Task: estimate the LAK on r2SCAN geometries result for an O atom (bonded to 2 In, 1 Ga and 1 Zn; 2.86 Å from the defect) at interstitial H (charge -1; as H on metal; nearest metals Ga at 1.8 Å, In at 2.1 Å, Zn at 2.6 Å, Zn at 2.7 Å and In at 3.0 Å) in amorphous In-Ga-Zn oxide (In:Ga:Zn = 2:1:1) (remark: such values missed their lab check; a learned potential made the glass; usually not the lowest form at this charge).
Answer: ¹⁷O NMR quadrupolar coupling parameter C_Q 2.67 MHz

Q: What does LAK on r2SCAN geometries give for an O atom (bonded to 2 Ga and 1 Zn; 3.17 Å from the defect) at an O vacancy holding one H (charge +1; as H on metal; the missing O was bonded to 2 Ga and 1 Zn; nearest metals Ga at 1.9 Å, Zn at 1.9 Å, Ga at 2.4 Å, Ga at 3.7 Å and Zn at 3.9 Å) in amorphous mixed oxide of indium, gallium and zinc in the atomic proportions 1:3:2 (remark: such values missed their lab check; a learned potential made the glass)?
A: The ¹⁷O NMR quadrupolar coupling parameter C_Q is 4.38 MHz.

Task: estimate the HSE06 on r2SCAN geometries result for an O atom (bonded to 1 In, 1 Ga and 2 Zn; 3.06 Å from the defect) at an O vacancy (charge +2; the missing O was bonded to 1 In and 2 Ga; nearest metals In at 2.0 Å, Ga at 2.7 Å, Ga at 3.0 Å, Ga at 3.2 Å and Ga at 3.7 Å) in a-InGaZnO4 (low density, 4.75 g/cc) (remark: such values missed their lab check; a learned potential made the glass; includes a lasting rearrangement of the glass).
Answer: ¹⁷O NMR quadrupolar coupling parameter C_Q 4.39 MHz

Task: estimate the HSE06 on r2SCAN geometries result for an O atom (bonded to 4 Zn at 1.94 to 2.24 Å) in amorphous In-Zn mixed oxide with a molar In-to-Zn ratio of 1:5 (defect-free, quenched sample 2) (remark: such values missed their lab check; a learned potential made the glass).
Answer: ¹⁷O NMR quadrupolar coupling parameter C_Q 3.10 MHz

Task: estimate the r2SCAN meta-GGA result for an O atom (bonded to 3 Ga; 3.41 Å from the defect) at interstitial H (charge -1; as H on metal; nearest metals Ga at 1.6 Å, Ga at 2.4 Å, Ga at 2.9 Å, Ga at 3.0 Å and Zn at 3.1 Å) in amorphous Ga-Zn mixed oxide with a molar Ga-to-Zn ratio of 5:1 (remark: such values missed their lab check; a learned potential made the glass; usually not the lowest form at this charge).
Answer: ¹⁷O NMR quadrupolar coupling parameter C_Q 6.38 MHz and quadrupolar asymmetry parameter η_Q 0.85

Q: What does LAK on r2SCAN geometries give for an O atom (neighbours Ga at 1.85 Å (which has 4 O), Ga at 1.88 Å (3 O), Zn at 2.01 Å (5 O); 2.78 Å from the defect) at an O vacancy (charge 0; the missing O was bonded to 1 In, 1 Ga and 1 Zn; nearest metals Ga at 1.4 Å, In at 1.8 Å, Zn at 2.5 Å, In at 3.5 Å and In at 3.5 Å) in amorphous mixed oxide of indium, gallium and zinc in the atomic proportions 1:1:4 (remark: such values missed their lab check; a learned potential made the glass)?
A: The ¹⁷O NMR quadrupolar coupling parameter C_Q is -4.18 MHz and the quadrupolar asymmetry parameter η_Q is 0.72.

Q: What does HSE06 on r2SCAN geometries give for an O atom (bonded to 4 Zn at 1.95 to 2.03 Å) in amorphous Ga-Zn oxide (Ga:Zn = 1:5) (defect-free, quenched sample 2) (remark: such values missed their lab check; a learned potential made the glass; the sign means little, as η is near 1)?
A: The ¹⁷O NMR quadrupolar coupling parameter C_Q is -2.29 MHz.

Q: What does HSE06 on r2SCAN geometries give for an O atom (bonded to 2 In, 1 Ga and 1 Zn; 2.60 Å from the defect) at an O vacancy holding one H (charge -1; as H on metal; the missing O was bonded to 3 In and 1 Ga; nearest metals Ga at 1.6 Å, In at 1.7 Å, In at 2.3 Å, In at 2.5 Å and Ga at 3.7 Å) in amorphous mixed oxide of indium, gallium and zinc in the atomic proportions 3:2:1 (remark: such values missed their lab check; a learned potential made the glass; it may ionize in a larger cell; metals trap two of the electrons, and in HSE06 such forms are almost never as stable as charge +1)?
A: The ¹⁷O NMR quadrupolar coupling parameter C_Q is -3.49 MHz.

Q: What does r2SCAN with semicore states give for an O atom (bonded to 2 In and 2 Zn at 2.06 to 2.23 Å) in amorphous mixed oxide of indium, gallium and zinc in the atomic proportions 2:1:2 (defect-free, quenched sample 3) (remark: such values missed their lab check; a learned potential made the glass)?
A: The ¹⁷O NMR quadrupolar coupling parameter C_Q is 2.69 MHz.

Task: estimate the HSE06 on r2SCAN geometries result for an O atom (bonded to 1 In, 2 Ga and 1 Zn; 2.43 Å from the defect) at an O vacancy (charge 0; the missing O was bonded to 2 In, 1 Ga and 1 Zn; nearest metals Zn at 1.8 Å, In at 1.8 Å, Ga at 2.3 Å, In at 2.6 Å and Zn at 3.3 Å) in amorphous mixed oxide of indium, gallium and zinc in the atomic proportions 1:3:6 (remark: such values missed their lab check; a learned potential made the glass; it may ionize in a larger cell).
Answer: ¹⁷O NMR quadrupolar coupling parameter C_Q -3.05 MHz

Task: estimate the LAK on r2SCAN geometries result for an O atom (bonded to 1 In, 1 Ga and 2 Zn; to 1 Ga and 2 Zn without the defect; 2.83 Å from the defect) at an O vacancy (charge +2; the missing O was bonded to 1 In, 1 Ga and 2 Zn; nearest metals Zn at 2.1 Å, Zn at 2.1 Å, In at 2.4 Å, Ga at 2.6 Å and In at 3.0 Å) in amorphous mixed oxide of indium, gallium and zinc in the atomic proportions 2:1:3 (remark: such values missed their lab check; a learned potential made the glass).
Answer: ¹⁷O NMR quadrupolar coupling parameter C_Q -2.07 MHz

Q: What does r2SCAN meta-GGA give for an O atom (bonded to 3 In; 3.92 Å from the defect) at interstitial H (charge +1; as a hydroxyl; nearest metals Ga at 2.5 Å, In at 2.5 Å, In at 2.5 Å, Zn at 2.7 Å and In at 3.3 Å) in amorphous In-Ga-Zn oxide (In:Ga:Zn = 4:1:1) (remark: such values missed their lab check; a learned potential made the glass)?
A: The ¹⁷O NMR quadrupolar coupling parameter C_Q is 5.17 MHz and the quadrupolar asymmetry parameter η_Q is 0.54.

Q: What does r2SCAN meta-GGA give for an O atom (bonded to 1 In, 1 Ga and 2 Zn; 2.77 Å from the defect) at an O vacancy (charge 0; the missing O was bonded to 1 In and 3 Zn; nearest metals In at 1.6 Å, Zn at 1.8 Å, Zn at 2.3 Å, Zn at 2.4 Å and Ga at 3.6 Å) in amorphous In-Ga-Zn oxide (In:Ga:Zn = 1:1:2) (remark: such values missed their lab check; a learned potential made the glass)?
A: The ¹⁷O NMR quadrupolar coupling parameter C_Q is 3.58 MHz and the quadrupolar asymmetry parameter η_Q is 0.20.

Task: estimate the LAK on r2SCAN geometries result for an O atom (bonded to 1 In, 1 Ga and 2 Zn; 2.96 Å from the defect) at an O vacancy holding one H (charge +1; as H on metal; the missing O was bonded to 3 In; nearest metals In at 2.1 Å, In at 2.2 Å, In at 2.4 Å, In at 3.1 Å and In at 3.2 Å) in amorphous mixed oxide of indium, gallium and zinc in the atomic proportions 4:2:3 (remark: such values missed their lab check; a learned potential made the glass).
Answer: ¹⁷O NMR quadrupolar coupling parameter C_Q -2.46 MHz

Q: What does r2SCAN meta-GGA give for an O atom (bonded to 2 In and 1 Ga; 2.62 Å from the defect) at an O vacancy holding one H (charge -1; as H on metal; the missing O was bonded to 1 In and 2 Ga; nearest metals Ga at 1.4 Å, In at 1.9 Å, Ga at 2.1 Å, In at 3.4 Å and Ga at 3.5 Å) in amorphous mixed oxide of indium, gallium and zinc in the atomic proportions 1:4:1 (remark: such values missed their lab check; a learned potential made the glass; metals trap two of the electrons, and in HSE06 such forms are almost never as stable as charge +1)?
A: The ¹⁷O NMR quadrupolar coupling parameter C_Q is 5.21 MHz and the quadrupolar asymmetry parameter η_Q is 0.44.

Q: What does HSE06 on r2SCAN geometries give for an O atom (bonded to 1 In and 2 Ga; 2.68 Å from the defect) at interstitial H (charge +1; as a hydroxyl; nearest metals Zn at 2.4 Å, In at 2.6 Å, In at 2.6 Å, Ga at 2.9 Å and Ga at 3.0 Å) in amorphous mixed oxide of indium, gallium and zinc in the atomic proportions 1:2:1 (remark: such values missed their lab check; a learned potential made the glass)?
A: The ¹⁷O NMR quadrupolar coupling parameter C_Q is 5.73 MHz.

Q: What does r2SCAN meta-GGA give for an O atom (bonded to 2 In and 2 Zn; 3.73 Å from the defect) at an O vacancy (charge +2; the missing O was bonded to 1 In and 3 Zn; nearest metals Zn at 1.8 Å, Zn at 2.4 Å, Zn at 2.5 Å, Zn at 2.9 Å and In at 3.2 Å) in amorphous mixed oxide of indium, gallium and zinc in the atomic proportions 5:1:6 (remark: such values missed their lab check; a learned potential made the glass)?
A: The ¹⁷O NMR quadrupolar coupling parameter C_Q is -2.30 MHz and the quadrupolar asymmetry parameter η_Q is 0.47.

Q: What does LAK on r2SCAN geometries give for an O atom (bonded to 4 In at 2.15 to 2.55 Å) in amorphous In2O3 (defect-free, quenched sample 2) (remark: such values missed their lab check; a learned potential made the glass)?
A: The ¹⁷O NMR quadrupolar coupling parameter C_Q is 2.54 MHz.

Task: estimate the HSE06 on r2SCAN geometries result for an O atom (bonded to 3 In; 2.47 Å from the defect) at interstitial H (charge -1; as a hydroxyl; nearest metals Ga at 2.3 Å, In at 2.7 Å, In at 2.7 Å, Zn at 3.1 Å and In at 3.2 Å) in amorphous mixed oxide of indium, gallium and zinc in the atomic proportions 3:1:2 (remark: such values missed their lab check; a learned potential made the glass; metals trap two of the electrons, and in HSE06 such forms are almost never as stable as charge +1; includes a lasting rearrangement of the glass).
Answer: ¹⁷O NMR quadrupolar coupling parameter C_Q 5.51 MHz

Task: estimate the HSE06 on r2SCAN geometries result for an O atom (bonded to 3 In and 1 Zn at 2.02 to 2.35 Å) in amorphous mixed oxide of indium, gallium and zinc in the atomic proportions 2:2:1 (defect-free, quenched sample 2) (remark: such values missed their lab check; a learned potential made the glass).
Answer: ¹⁷O NMR quadrupolar coupling parameter C_Q -2.54 MHz

Task: estimate the r2SCAN meta-GGA result for an O atom (bonded to 2 In and 1 Ga; 3.89 Å from the defect) at an O vacancy holding two H (charge 0; as two H on metals; the missing O was bonded to 1 In and 3 Zn; nearest metals Zn at 1.9 Å, Zn at 2.1 Å, In at 2.1 Å, Zn at 2.8 Å and Zn at 3.3 Å) in amorphous mixed oxide of indium, gallium and zinc in the atomic proportions 3:1:1 (remark: such values missed their lab check; a learned potential made the glass).
Answer: ¹⁷O NMR quadrupolar coupling parameter C_Q -3.87 MHz and quadrupolar asymmetry parameter η_Q 0.80

Q: What does r2SCAN meta-GGA give for an O atom (bonded to 3 In; 3.77 Å from the defect) at interstitial H (charge -1; as a hydroxyl; nearest metals In at 2.6 Å, Ga at 2.7 Å, In at 2.7 Å, In at 2.7 Å and In at 2.8 Å) in amorphous mixed oxide of indium, gallium and zinc in the atomic proportions 10:1:1 (remark: such values missed their lab check; a learned potential made the glass; it may ionize in a larger cell; metals trap two of the electrons, and in HSE06 such forms are almost never as stable as charge +1)?
A: The ¹⁷O NMR quadrupolar coupling parameter C_Q is 4.48 MHz and the quadrupolar asymmetry parameter η_Q is 0.03.

Q: What does r2SCAN meta-GGA give for an O atom (bonded to 3 In and 1 Ga; to 4 In and 1 Ga without the defect; 2.87 Å from the defect) at an O vacancy holding two H (charge +2; as one H on metal and a hydroxyl; the missing O was bonded to 4 In; nearest metals In at 2.1 Å, In at 2.2 Å, In at 2.3 Å, In at 2.6 Å and In at 3.6 Å) in amorphous In-Ga mixed oxide with a molar In-to-Ga ratio of 2:1 (remark: such values missed their lab check; a learned potential made the glass)?
A: The ¹⁷O NMR quadrupolar coupling parameter C_Q is 0.85 MHz and the quadrupolar asymmetry parameter η_Q is 0.87.

Task: estimate the HSE06 on r2SCAN geometries result for an O atom (bonded to 3 In; 3.25 Å from the defect) at an O vacancy (charge 0; the missing O was bonded to 4 In; nearest metals In at 1.8 Å, In at 2.2 Å, In at 2.3 Å, In at 2.5 Å and In at 3.7 Å) in amorphous In-Ga-Zn oxide (In:Ga:Zn = 5:1:3) (remark: such values missed their lab check; a learned potential made the glass).
Answer: ¹⁷O NMR quadrupolar coupling parameter C_Q 4.75 MHz